Relaxed structures from a DFT study of interstitial Na at the perfect screw dislocation in ZnTe (F-43m)

They can include metastable forms and reference structures, such as a clean host or a free molecule. Learned potentials proposed many of the starting structures, and made any amorphous part.

The defect in the dipole's cell (NaTe288Zn288, charge -1), relaxed in r2SCAN:
577
Lattice="22.9788 -21.1906 2.1604 22.2197 21.1906 -2.162 0 0 17.2967" pbc="T T T"
Zn 32.448 11.062 -0.976
Te 14.9 10.071 -0.889
Te 29.929 10.23 -0.785
Zn 17.41 10.928 -0.711
Te 17.419 13.56 -0.705
Zn 27.396 14.601 -0.655
Te 19.936 6.555 -0.584
Te 27.441 6.65 -0.601
Te 22.42 10.123 -0.61
Zn 24.908 11.041 -0.63
Te 24.908 13.689 -0.575
Zn 19.894 14.498 -0.576
Zn 22.422 7.476 -0.545
Zn 19.957 3.909 -0.401
Te 19.887 17.138 -0.429
Zn 22.35 18.069 -0.38
Te 22.262 20.71 -0.08
Zn 17.651 0.362 0.034
Zn 25.058 0.449 -0.023
Te 15.209 -0.566 0.139
Te 6.105 3.155 0.348
Te 27.726 -3.979 0.406
Zn 30.222 -3.082 0.462
Zn 15.238 -3.181 0.558
Zn 38.713 3.8 0.612
Zn 8.553 4.101 0.638
Zn 32.29 0.461 0.685
Te 32.843 -7.488 0.834
Te 8.595 6.723 0.757
Zn 12.752 -6.669 0.983
Te 12.748 -4.037 0.979
Te 36.184 2.968 1.007
Te 11.123 10.142 1.005
Te 35.423 -4.073 1.148
Zn 11.129 7.496 1.114
Zn 33.73 7.493 1.064
Te 33.718 10.152 1.136
Zn 35.376 -6.69 1.16
Zn 35.771 0.282 1.242
Zn 13.646 10.964 1.247
Te 10.227 -7.479 1.276
Te 31.19 6.743 1.344
Te 13.685 2.938 1.397
Te 16.166 6.519 1.43
Zn 28.667 11.098 1.4
Zn 37.939 -3.188 1.456
Zn 31.209 4.114 1.471
Te 18.667 10.06 1.472
Te 26.178 10.178 1.519
Zn 21.154 10.984 1.548
Te 28.674 13.745 1.477
Zn 16.174 14.428 1.457
Zn 7.666 -3.08 1.559
Zn 16.172 3.859 1.615
Te 23.692 6.611 1.622
Zn 18.664 7.415 1.555
Zn 26.18 7.529 1.559
Te 21.156 13.63 1.586
Zn 23.638 14.55 1.602
Te 5.158 -3.939 1.674
Te 28.752 3.102 1.718
Te 21.238 3.038 1.793
Zn 23.714 3.965 1.792
Te 23.618 17.197 1.761
Te 7.422 -0.412 1.978
Zn 40.262 0.322 2.063
Zn 21.36 0.403 2.146
Zn 28.783 0.439 2.086
Zn 2.483 0.466 2.086
Te 37.941 -0.731 2.195
Te 18.905 -0.527 2.22
Te 26.3 -0.446 2.162
Zn 13.816 0.308 2.196
Zn 9.684 0.694 2.446
Te 21.602 -18.154 2.502
Zn 24.067 -17.217 2.472
Te 23.978 -4.004 2.497
Zn 18.974 -3.167 2.522
Zn 26.46 -3.077 2.524
Zn 4.832 4.04 2.525
Te 24.061 -14.57 2.648
Zn 19.01 -13.788 2.744
Zn 26.544 -13.646 2.698
Te 26.559 -11 2.746
Zn 21.517 -10.214 2.73
Te 21.521 -7.564 2.69
Zn 24.009 -6.649 2.664
Te 16.499 -4.076 2.711
Te 31.63 -3.858 2.705
Te 40.057 2.953 2.685
Te 19.028 -11.129 2.819
Te 29.076 -7.436 2.781
Zn 16.512 -6.714 2.833
Te 9.865 3.254 2.829
Te 16.519 -14.701 2.899
Zn 29.056 -10.083 2.869
Zn 31.59 -6.513 2.929
Zn 32.182 0.791 2.994
Zn 14.014 -10.213 3.06
Te 14.011 -7.568 3.109
Zn 11.506 -3.087 3.173
Zn 34.212 -3.052 3.243
Zn 34.99 4.004 3.181
Te 34.989 6.651 3.211
Te 12.396 6.576 3.332
Zn 32.452 11.06 3.332
Te 36.635 -7.595 3.354
Te 11.646 -0.495 3.437
Zn 12.44 3.925 3.447
Te 14.905 10.066 3.443
Zn 8.965 -6.569 3.481
Te 34.441 -0.447 3.504
Zn 29.926 7.594 3.524
Te 29.932 10.233 3.538
Te 8.977 -3.912 3.648
Te 32.456 3.329 3.626
Zn 14.914 7.422 3.555
Zn 17.413 10.931 3.622
Te 17.42 13.564 3.638
Te 39.164 -4.153 3.67
Te 19.938 6.554 3.739
Te 27.446 6.659 3.711
Te 22.423 10.122 3.712
Zn 24.911 11.04 3.688
Te 24.911 13.688 3.746
Zn 27.399 14.601 3.665
Te 17.478 2.989 3.84
Zn 27.465 4.008 3.834
Zn 22.424 7.476 3.771
Zn 19.895 14.501 3.753
Zn 41.595 -3.174 3.911
Zn 3.874 -3.074 3.877
Zn 19.957 3.91 3.918
Te 19.879 17.142 3.906
Te 24.984 3.094 3.969
Zn 22.346 18.068 3.951
Te 41.554 -0.535 4.214
Te 3.738 -0.429 4.211
Zn 6.168 0.542 4.196
Te 22.61 -0.484 4.336
Te 30.112 -0.355 4.289
Zn 43.984 0.4 4.284
Zn 25.065 0.455 4.285
Te 22.261 20.71 4.257
Zn 17.65 0.364 4.356
Te 15.207 -0.565 4.463
Te 25.35 -18.089 4.607
Zn 22.717 -3.123 4.633
Zn 20.301 -17.291 4.71
Te 20.239 -4.042 4.697
Te 27.781 -3.926 4.714
Te 6.106 3.156 4.671
Zn 22.785 -13.712 4.823
Te 25.296 -7.494 4.838
Zn 20.264 -6.686 4.85
Zn 30.279 -2.978 4.752
Te 20.302 -14.635 4.879
Te 27.814 -14.511 4.861
Te 22.796 -11.062 4.886
Zn 25.287 -10.143 4.898
Zn 27.792 -6.574 4.907
Zn 15.238 -3.179 4.882
Zn 38.76 3.842 4.926
Zn 17.78 -10.232 4.997
Te 17.777 -7.587 4.983
Zn 8.554 4.104 4.961
Zn 15.289 -13.75 5.095
Zn 30.3 -13.601 5.053
Te 30.318 -10.964 5.055
Te 32.842 -7.472 5.146
Te 8.597 6.726 5.079
Te 15.281 -11.098 5.191
Zn 32.837 -10.121 5.277
Zn 12.753 -6.667 5.306
Te 12.748 -4.035 5.303
Te 36.221 3.051 5.303
Te 11.124 10.148 5.324
Te 35.409 -4.043 5.447
Zn 36.006 0.386 5.377
Zn 11.131 7.5 5.435
Zn 33.715 7.542 5.399
Zn 35.371 -6.67 5.47
Te 33.713 10.187 5.469
Te 10.229 -7.479 5.595
Zn 13.646 10.975 5.568
Te 13.684 2.94 5.721
Zn 31.141 4.149 5.749
Te 31.179 6.772 5.687
Zn 28.669 11.103 5.719
Zn 37.931 -3.173 5.772
Te 16.167 6.519 5.757
Te 18.672 10.057 5.799
Te 26.181 10.182 5.839
Te 28.676 13.749 5.799
Zn 16.167 14.455 5.789
Zn 7.667 -3.079 5.881
Zn 16.172 3.859 5.94
Te 23.692 6.617 5.943
Zn 18.667 7.413 5.879
Zn 26.179 7.534 5.869
Zn 21.159 10.981 5.871
Te 21.161 13.627 5.91
Zn 23.644 14.547 5.925
Te 5.16 -3.938 5.997
Te 28.701 3.167 6.038
Te 21.237 3.041 6.113
Zn 23.71 3.973 6.1
Te 23.622 17.194 6.085
Te 7.421 -0.411 6.302
Zn 28.776 0.529 6.339
Zn 40.27 0.317 6.394
Zn 2.483 0.466 6.416
Te 18.903 -0.525 6.542
Te 26.331 -0.428 6.478
Zn 13.812 0.309 6.519
Zn 21.356 0.407 6.463
Te 37.936 -0.73 6.612
Te 21.61 -18.151 6.827
Zn 24.074 -17.214 6.796
Te 24 -3.99 6.817
Zn 18.976 -3.165 6.846
Zn 26.487 -3.067 6.828
Zn 9.682 0.697 6.769
Zn 4.835 4.04 6.849
Te 24.063 -14.567 6.972
Zn 26.546 -13.644 7.022
Te 21.533 -7.552 7.013
Zn 24.022 -6.638 6.984
Te 16.501 -4.072 7.035
Te 31.607 -3.878 7.034
Te 40.067 2.951 7.002
Zn 19.029 -13.77 7.067
Te 19.038 -11.114 7.142
Te 26.56 -10.997 7.069
Zn 21.528 -10.203 7.053
Te 29.073 -7.434 7.102
Te 16.536 -14.672 7.219
Zn 29.056 -10.082 7.191
Zn 16.515 -6.71 7.157
Te 9.865 3.257 7.153
Zn 31.589 -6.54 7.254
Zn 14.019 -10.203 7.384
Te 14.014 -7.56 7.434
Zn 11.506 -3.085 7.496
Zn 34.147 -3.107 7.547
Zn 34.997 4.013 7.484
Te 34.972 6.652 7.53
Te 34.374 -0.453 7.574
Te 36.632 -7.579 7.668
Te 12.396 6.578 7.654
Zn 32.448 11.077 7.667
Zn 8.968 -6.57 7.801
Te 11.643 -0.492 7.761
Zn 12.44 3.927 7.771
Te 14.902 10.075 7.766
Te 32.419 3.309 7.903
Zn 14.913 7.428 7.879
Zn 29.908 7.621 7.857
Te 29.926 10.254 7.869
Zn 17.412 10.931 7.943
Te 39.133 -4.116 8.027
Te 8.979 -3.912 7.97
Te 27.431 6.688 8.042
Te 22.427 10.122 8.036
Zn 24.915 11.038 8.012
Te 17.421 13.566 7.955
Zn 27.403 14.599 7.991
Zn 32.214 0.754 8.074
Te 19.94 6.554 8.064
Zn 22.425 7.477 8.095
Te 24.915 13.686 8.07
Zn 19.9 14.495 8.076
Zn 41.584 -3.176 8.246
Zn 3.878 -3.075 8.2
Te 17.478 2.989 8.164
Zn 19.957 3.91 8.241
Zn 27.423 4.049 8.167
Te 19.886 17.136 8.224
Te 24.964 3.102 8.291
Zn 22.352 18.066 8.273
Te 3.739 -0.431 8.538
Zn 6.169 0.541 8.522
Te 41.54 -0.531 8.563
Te 30.004 -0.415 8.623
Zn 43.98 0.4 8.619
Zn 25.059 0.465 8.59
Te 22.257 20.706 8.585
Te 22.609 -0.482 8.651
Zn 17.644 0.365 8.676
Te 15.203 -0.564 8.785
Te 25.354 -18.089 8.931
Zn 20.314 -17.288 9.032
Te 20.244 -4.041 9.018
Te 27.772 -3.934 9.045
Zn 22.723 -3.122 8.952
Te 6.105 3.155 8.997
Zn 22.789 -13.712 9.148
Zn 30.29 -3.08 9.127
Te 20.304 -14.633 9.203
Te 27.816 -14.511 9.184
Te 22.797 -11.061 9.21
Zn 25.288 -10.144 9.223
Te 25.294 -7.495 9.163
Zn 20.267 -6.686 9.172
Zn 27.791 -6.588 9.235
Zn 15.238 -3.177 9.205
Zn 38.757 3.821 9.233
Zn 17.78 -10.233 9.321
Te 17.778 -7.588 9.307
Zn 8.554 4.103 9.286
Zn 15.286 -13.753 9.418
Zn 30.302 -13.602 9.377
Te 30.318 -10.964 9.378
Te 8.597 6.725 9.404
Te 15.277 -11.102 9.514
Te 32.844 -7.481 9.471
Zn 32.84 -10.131 9.601
Zn 12.754 -6.662 9.631
Te 12.747 -4.031 9.627
Zn 35.693 0.421 9.649
Te 36.181 3.05 9.605
Te 11.124 10.145 9.649
Zn 33.72 7.539 9.735
Zn 35.371 -6.674 9.788
Te 35.38 -4.032 9.759
Zn 11.132 7.497 9.76
Te 33.711 10.183 9.795
Te 10.228 -7.467 9.924
Zn 13.642 10.984 9.891
Te 13.685 2.94 10.046
Te 31.178 6.774 10.002
Zn 31.119 4.165 10.073
Te 16.168 6.519 10.079
Te 18.673 10.055 10.119
Zn 28.666 11.107 10.057
Te 28.675 13.751 10.13
Zn 16.155 14.457 10.092
Zn 37.881 -3.178 10.169
Zn 7.671 -3.081 10.205
Zn 18.668 7.411 10.204
Zn 26.169 7.542 10.211
Te 26.177 10.187 10.172
Zn 21.16 10.979 10.196
Te 21.164 13.624 10.232
Zn 23.646 14.543 10.248
Te 5.164 -3.94 10.32
Zn 16.174 3.859 10.265
Te 23.687 6.619 10.272
Te 21.232 3.04 10.439
Te 28.679 3.193 10.357
Zn 23.702 3.976 10.434
Te 23.627 17.191 10.405
Te 7.427 -0.412 10.624
Zn 40.281 0.38 10.741
Zn 2.481 0.464 10.741
Zn 28.692 0.581 10.671
Te 37.834 -0.572 10.769
Te 26.292 -0.435 10.794
Zn 13.815 0.309 10.845
Zn 21.344 0.406 10.777
Te 18.895 -0.528 10.86
Zn 24.08 -17.216 11.121
Te 23.993 -3.993 11.142
Zn 9.687 0.696 11.092
Te 21.614 -18.151 11.151
Zn 18.974 -3.167 11.166
Zn 26.481 -3.08 11.164
Zn 4.832 4.036 11.175
Te 24.064 -14.569 11.296
Zn 26.547 -13.649 11.346
Te 21.528 -7.557 11.337
Zn 24.018 -6.643 11.31
Te 40.065 2.988 11.33
Zn 19.019 -13.779 11.389
Te 26.557 -11.002 11.394
Zn 21.524 -10.208 11.377
Te 29.063 -7.448 11.431
Te 16.499 -4.075 11.358
Te 31.595 -3.923 11.381
Te 16.521 -14.689 11.54
Te 19.032 -11.121 11.466
Zn 29.053 -10.096 11.517
Zn 16.514 -6.712 11.48
Te 9.866 3.256 11.477
Zn 31.585 -6.587 11.591
Zn 14.018 -10.206 11.709
Te 14.012 -7.563 11.758
Zn 11.507 -3.085 11.823
Zn 35.021 3.997 11.828
Zn 34.131 -3.146 11.884
Te 34.298 -0.484 11.907
Te 34.967 6.635 11.862
Te 36.618 -7.565 11.995
Zn 32.101 0.762 12.044
Te 12.395 6.578 11.98
Zn 32.449 11.063 12.002
Zn 8.968 -6.568 12.133
Te 11.647 -0.492 12.088
Zn 12.441 3.927 12.096
Te 14.901 10.074 12.084
Te 32.409 3.304 12.212
Zn 14.913 7.428 12.201
Zn 29.911 7.598 12.198
Te 29.928 10.236 12.195
Te 39.133 -4.106 12.333
Te 8.979 -3.911 12.298
Zn 17.411 10.935 12.258
Zn 24.911 11.039 12.345
Te 17.417 13.569 12.26
Zn 27.399 14.602 12.319
Te 19.939 6.552 12.39
Te 27.429 6.678 12.374
Zn 22.423 7.475 12.428
Te 22.423 10.121 12.364
Te 24.912 13.687 12.398
Zn 19.897 14.498 12.393
Zn 3.882 -3.077 12.523
Te 17.479 2.987 12.49
Zn 27.426 4.04 12.535
Te 19.887 17.139 12.537
Zn 41.595 -3.169 12.552
Te 24.961 3.1 12.618
Zn 19.958 3.908 12.572
Zn 22.354 18.066 12.589
Zn 6.174 0.54 12.843
Te 41.505 -0.537 12.883
Te 3.745 -0.432 12.858
Te 29.956 -0.45 12.876
Zn 43.951 0.4 12.933
Zn 25.017 0.464 12.913
Te 22.261 20.707 12.886
Te 22.579 -0.49 12.967
Zn 17.65 0.362 13.004
Te 15.207 -0.566 13.111
Zn 36.653 0.296 13.108
Te 25.349 -18.092 13.259
Te 20.234 -4.047 13.341
Zn 22.71 -3.129 13.277
Te 6.106 3.154 13.322
Zn 20.323 -17.28 13.352
Te 27.755 -3.946 13.38
Te 20.303 -14.629 13.526
Te 27.813 -14.516 13.51
Zn 22.788 -13.712 13.471
Te 22.793 -11.063 13.535
Zn 25.284 -10.15 13.548
Te 25.287 -7.502 13.489
Zn 20.26 -6.692 13.496
Zn 15.238 -3.18 13.53
Zn 30.281 -3.147 13.486
Zn 17.774 -10.241 13.646
Te 17.772 -7.594 13.63
Zn 27.785 -6.602 13.568
Zn 38.729 3.852 13.581
Zn 8.554 4.101 13.611
Zn 15.28 -13.765 13.748
Zn 30.299 -13.609 13.702
Te 30.316 -10.972 13.704
Te 8.596 6.723 13.729
Te 15.272 -11.111 13.837
Te 32.841 -7.495 13.804
Te 36.249 2.925 13.85
Zn 32.838 -10.142 13.93
Zn 12.752 -6.668 13.957
Te 12.747 -4.037 13.952
Te 11.122 10.143 13.978
Zn 35.357 -6.639 14.119
Te 35.361 -4.007 14.113
Zn 11.13 7.496 14.086
Zn 33.723 7.507 14.085
Te 33.712 10.158 14.125
Zn 13.641 10.98 14.211
Te 10.227 -7.478 14.252
Te 31.182 6.733 14.328
Te 13.685 2.939 14.37
Te 16.166 6.519 14.402
Te 18.668 10.059 14.439
Zn 28.664 11.102 14.379
Zn 16.164 14.435 14.416
Zn 37.905 -3.155 14.465
Zn 7.67 -3.08 14.532
Zn 31.158 4.118 14.514
Zn 18.665 7.414 14.527
Zn 26.173 7.532 14.548
Te 26.177 10.18 14.498
Zn 21.154 10.983 14.52
Te 28.674 13.748 14.453
Te 5.162 -3.938 14.647
Zn 16.173 3.859 14.589
Te 23.689 6.612 14.6
Te 21.157 13.628 14.554
Zn 23.639 14.548 14.573
Te 28.692 3.139 14.687
Te 23.622 17.195 14.729
Te 21.238 3.037 14.769
Zn 23.712 3.967 14.775
Te 7.426 -0.412 14.95
Zn 28.645 0.503 15.027
Na 32.025 0.582 14.976
Te 26.233 -0.461 15.098
Zn 40.17 0.276 15.08
Zn 21.354 0.403 15.117
Zn 2.483 0.464 15.055
Te 37.772 -0.677 15.188
Te 18.901 -0.53 15.191
Zn 13.817 0.308 15.169
Zn 24.065 -17.223 15.448
Zn 9.687 0.694 15.418
Te 21.595 -18.155 15.481
Te 23.972 -4.007 15.466
Zn 18.972 -3.17 15.493
Zn 26.457 -3.097 15.504
Zn 4.831 4.037 15.498
Te 24.056 -14.576 15.621
Zn 24.007 -6.653 15.637
Zn 19.025 -13.776 15.718
Zn 26.54 -13.655 15.67
Te 26.552 -11.009 15.718
Zn 21.52 -10.212 15.703
Te 21.519 -7.563 15.662
Te 16.497 -4.079 15.683
Te 31.611 -3.922 15.718
Te 40.028 2.937 15.657
Te 19.03 -11.121 15.791
Zn 29.049 -10.1 15.841
Te 29.061 -7.456 15.759
Zn 16.511 -6.718 15.806
Te 9.866 3.254 15.802
Te 16.53 -14.673 15.87
Zn 31.581 -6.576 15.915
Zn 14.014 -10.218 16.037
Te 14.01 -7.573 16.083
Zn 11.507 -3.087 16.147
Zn 34.951 3.847 16.166
Te 34.986 6.537 16.168
Te 36.621 -7.574 16.309
Zn 34.169 -3.07 16.298
Te 12.395 6.576 16.305
Te 11.648 -0.495 16.411
Zn 12.441 3.925 16.42
Zn 8.966 -6.57 16.457
Te 34.296 -0.492 16.509
Zn 14.912 7.427 16.524
Zn 29.916 7.591 16.516
Te 39.16 -4.143 16.629
Te 8.978 -3.913 16.622
Te 32.418 3.151 16.581
Zn 3.877 -3.075 16.848
Te 17.479 2.987 16.814
Zn 41.6 -3.175 16.879
Zn 27.465 3.999 16.882
Te 24.983 3.087 16.95
Te 29.878 -0.486 17.17
Te 41.551 -0.54 17.178
Te 3.739 -0.43 17.18
Zn 43.981 0.401 17.243
Zn 6.169 0.541 17.167
Te 22.602 -0.489 17.305
Te 25.348 -18.092 17.581
Zn 22.71 -3.129 17.608
Zn 20.276 -17.306 17.688
Te 20.232 -4.049 17.668
Te 27.812 -14.515 17.834
Zn 22.776 -13.726 17.797
Te 25.273 -7.518 17.813
Zn 20.257 -6.694 17.823
Te 20.292 -14.648 17.854
Te 22.785 -11.076 17.859
Zn 25.275 -10.163 17.873
Zn 27.767 -6.617 17.892
Zn 30.298 -13.607 18.027
Te 30.314 -10.97 18.029
Zn 17.768 -10.247 17.973
Te 17.769 -7.599 17.956
Zn 15.266 -13.782 18.078
Te 15.268 -11.124 18.165
Zn 32.834 -10.134 18.256
